## Cu3Pd4Si (space group I4/mmm)
r²SCAN results
plasma frequency: 5.59 eV
rms Fermi velocity: 7.35 ×10⁵ m/s
resistivity times mean free path: 12.1 ×10⁻¹⁶ Ω m²
lowest plasma frequency: 5.12 eV
highest plasma frequency: 5.82 eV
resistivity times mean free path along best axis: 10.7 ×10⁻¹⁶ Ω m²

## Mo4GaTe4Se4 (space group F-43m)
r²SCAN results
quadrupole coupling size (Mo): 1.47 MHz
highest NQR line (Mo): 0.420 MHz
field gradient Vzz (Te): 16.4 ×10²¹ V/m²
field gradient's asymmetry (Te): 0.04
field gradient Vzz (Se): -9.89 ×10²¹ V/m²
field gradient's asymmetry (Se): 0.23